First-principles data

formula & case & theory & remark & ¹⁷O quadrupole coupling C_Q (eQV_zz/h) [MHz] & η (EFG) \\
\hline
a-InGaZnO$_4$ obtained at a quenching rate of 3 K ps⁻¹ & O atom (bonded to 1 In, 2 Ga and 1 Zn; 3.41 Å from the defect) at an O vacancy (charge +2; the missing O was bonded to 3 In and 1 Zn; nearest metals In at 2.2 Å, In at 2.3 Å, In at 2.6 Å, Zn at 2.7 Å and Ga at 3.1 Å) & r2SCAN & such values missed their lab check; a learned potential made the glass; the sign means little, as η is near 1 & 2.20 & 0.92 \\